Computed values

[DFT (PBE)] GeP, neutral Ge vacancy (site 2 of 3) in a sheet, 36-atom cell, Ge-rich (remark: doubtful): ΔE_f = 3.85 eV
[MS2] VO2 in Pnma, neutral F interstitial, 24-atom cell, V-rich (remark: doubtful: it includes the strain energy of another functional's geometry): ΔE_f = -2.69 eV
[SevenNet-l3i5+D3(BJ) (machine-learned potential)] SnSiS2Se2 in #6, V_{S}^× (next to 1 Si and 2 Sn), 24-atom cell, from the pure elements: ΔE_f = 1.03 eV
[PET-OMat-S (machine-learned potential)] NbTaPdS6 in #8, H_{i}^×, 27-atom cell, from the pure elements (remark: doubtful: it includes the strain energy of another functional's geometry): ΔE_f = 0.03 eV